{"formula": "(101) surface of α-cristobalite SiO2 with 4.9 NH2 groups per nm²", "case": "band of the Si-N stretch of NH2 bonded to Hf and Si (2 modes per cell) at the reacting site after the step N-H* + HfCl4 → N-HfCl3* + HCl, 1.6 nm² per periodic cell", "xc": "r2SCAN+rVV10", "remark": "one of several forms of this termination; the product may have lower forms", "mean bond distance of the stretching bonds [Å]": 1.740, "Cartesian spring constant between the bonded atoms along the internuclear axis [eV/Å²]": 18.2}
{"formula": "β-Si3N4(0001) with 6.0 NH2 and 6.0 NH per nm²", "case": "reaction N-H* + GeH4 → N-GeH3* + H2 (first ligand exchange), 1.50 nm² cell", "xc": "r2SCAN+rVV10", "hydrogen-hydrogen distance at the transition state for the bond the reaction forms [Å]": 1.44, "TS bond length of the new Ge-N bond [Å]": 1.95, "TS bond length of the scissile N-H bond [Å]": 1.08, "TS bond length of the scissile Ge-H bond [Å]": 2.27, "lower bound on the imaginary frequency of the transition state [1/cm]": 541}
{"formula": "single-atom Cl on monolayer h-BN", "xc": "r2SCAN+rVV10", "closest N separation at the energetically most favourable adsorption site [Å]": 2.54, "height above the topmost atom of the clean surface at the most stable adsorption site [Å]": 2.57, "Bader charge at the lowest-energy site [e]": -0.30, "adatom local spin magnetic moment, magnitude, by Hirshfeld analysis at the energetically most favourable site [μB]": 0.64}
{"formula": "reaction Rh(C2H4)2(Cp)* → Rh(C2H4)2* + (Cp)* on Rh(211) precovered with 1.7 (Cp) per nm²", "case": "slab cell with a surface area of 1.78 nm²", "xc": "harmonic transition-state theory on RPBE//rev-vdW-DF2", "remark": "the saddle has no imaginary mode on a rigid slab; the search may have missed a lower arrangement of the layer; the saddle is mainly another motion than the bond's breaking; may be too fast, as any rise to the separated fragments isn't counted", "log₁₀ of the reaction probability per gas-surface collision at 300 °C, without blocking by the layer": -13.7}